First-principles data

Compound  Symmetry  Theory  Remark  Enthalpy of mixing ΔH_mix from the C2/c end members SbPO5 and SbAsO5 [meV per atom]
monoclinic Sb2AsPO10  C2  LDA  doubtful: it includes the strain energy of another functional's geometry  7.505